[HSE06] rutile titanium(IV) oxide, palladium atom occupying a titanium lattice site, charge -1, spin 1/2, about D2h symmetry, nucleus: Ti with 6 O at 1.88 to 2.01 Å, 2.91 Å from the atom with the most spin, mean of 2 alike (remark: hardly checked against measurements for such a metal): principal ⁴⁷Ti hyperfine value (smallest in size) = 0.74 MHz, principal ⁴⁷Ti hyperfine value (middle in size) = 0.81 MHz, principal ⁴⁷Ti hyperfine value (largest in size) = 1.74 MHz, core-polarization part of the isotropic ⁴⁷Ti hyperfine coupling = 1.04 MHz
[HSE06] tetragonal strontium titanium trioxide (space group No. 140), osmium atom occupying a titanium lattice site, charge +1, spin 3/2, about C1 symmetry, nucleus: Ti with 6 O at 1.87 to 2.04 Å, 3.93 Å from the atom with the most spin, mean of 3 alike (remark: hardly checked against measurements for such a metal; some of the distortion may be the host's own): principal ⁴⁷Ti hyperfine value (smallest in size) = 0.57 MHz, principal ⁴⁷Ti hyperfine value (middle in size) = 0.68 MHz, principal ⁴⁷Ti hyperfine value (largest in size) = 0.70 MHz, core-polarization part of the isotropic ⁴⁷Ti hyperfine coupling = 0.15 MHz
[HSE06] HfZrO₄ (hafnium zirconate) (space group No. 7), titanium atom occupying a hafnium lattice site adjacent to a scandium atom occupying a hafnium lattice site, polar orthorhombic phase, Hf and Zr in alternate (001) planes, charge 0, spin 1/2, about C1 symmetry, nucleus: Ti with 7 O at 1.86 to 2.34 Å, part of the defect, 2.16 Å from the atom with the most spin (remark: transition-metal guests' couplings missed their lab check; a lower, rearranged state exists; much of the isotropic part may be the PAW potential's error; the orbital term is left out, and may be large): principal ⁴⁷Ti hyperfine value (smallest in size) = 2.26 MHz, principal ⁴⁷Ti hyperfine value (middle in size) = 2.85 MHz, principal ⁴⁷Ti hyperfine value (largest in size) = 3.14 MHz, core-polarization part of the isotropic ⁴⁷Ti hyperfine coupling = -1.71 MHz
[HSE06] MgO (magnesium monoxide), titanium atom occupying a magnesium lattice site adjacent to a sodium atom occupying a magnesium lattice site, charge -1, spin 1, about C2v symmetry, nucleus: Ti with 6 O at 2.13 to 2.20 Å, part of the defect and with the most spin (remark: transition-metal guests' couplings missed their lab check; much of the isotropic part may be the PAW potential's error; the orbital term is left out, and may be large): principal ⁴⁷Ti hyperfine value (smallest in size) = 24.2 MHz, principal ⁴⁷Ti hyperfine value (middle in size) = 46.7 MHz, principal ⁴⁷Ti hyperfine value (largest in size) = 46.9 MHz, core-polarization part of the isotropic ⁴⁷Ti hyperfine coupling = 50.6 MHz